Calculated properties

Calculations on germanium-site zirconium (Zr_Ge) in zinc-blende GeSi (ordered model, neutral, Zr relaxed off the site) with DFT (r2SCAN) yield a distance r(Zr–Si) to the 3 nearest Si atoms adjacent to Zr or to its site before relaxation of 2.55 angstrom, a k_stretch(Zr–Si) for the 3 nearest Si neighbouring Zr or its starting site of 9.6 eV/Å², a d(Zr–Si) for the 4th closest Si atom among the neighbours of Zr and of its initial site of 2.86 angstrom and a radial force constant for the 4th shortest Zr–Si contact (counting Si atoms neighbouring Zr or its unrelaxed site) of 3.5 eV/Å².